K4InBrCl4 (Cm) (+1.2% biaxial strain in the (001) plane) was studied in r2SCAN, where its hole conductivity effective mass (directional harmonic mean) equals 1.022 m_0, its energy difference ΔE with respect to the unstrained lattice equals 0.773 meV/atom and its mean in-plane stress σ∥ (positive = tensile) equals 0.404 GPa.
Within rev-vdW-DF2, HfNbSnS6 (#8) is found to have a ΔHf of -1.09 eV/atom.